Simulation summary

[HSE] orthorhombic InGa5N6 (Pmn21): magnetization M = 0.00 Bohr magnetons per atom